{"formula": "amorphous InGaZnO4", "case": "O atom (neighbours Ga at 1.91 Å (which has 4 O), Zn at 2.09 Å (5 O), Zn at 2.12 Å (4 O), In at 2.17 Å (5 O); 2.63 Å from the defect) at an O vacancy holding one H (charge +1; as H on metal; the missing O was bonded to 2 In and 2 Zn; nearest metals In at 2.0 Å, Zn at 2.2 Å, Zn at 2.2 Å, In at 2.6 Å and Zn at 3.2 Å)", "xc": "r²SCAN", "remark": "such values missed their lab check; a learned potential made the glass", "C_Q(¹⁷O) [MHz]": 2.01, "electric-field-gradient (EFG) asymmetry η": 0.77}